Simulation summary

We ran AM05 on Ag substituting for Cu (next to 8 Al and 2 Ru) in RuIrCu2Al8 [P422] (1 in 8) and found that its D(E) averaged from about 0.4 eV below to about 0.4 eV above E_F is 0.444 states/eV per atom.
When a freestanding sheet of YBr3 (yttrium bromide) [R-3] (1 layer) is calculated with HSE06+D3(BJ), the conduction band minimum below the vacuum level is 3.04 eV.
When the Ti4N3(100) surface [I4/mmm] (8.4 Å film) is calculated with r2SCAN+D3(BJ), the D(E) averaged from about 0.2 eV below to about 0.2 eV above E_F is 0.620 states/eV per atom.
When F_i[0] in copper cobaltite spinel (28-atom cell, from the pure elements) is calculated with N12 (remark: doubtful: it includes the strain energy of another functional's geometry), the ΔE_f is 0.52 eV.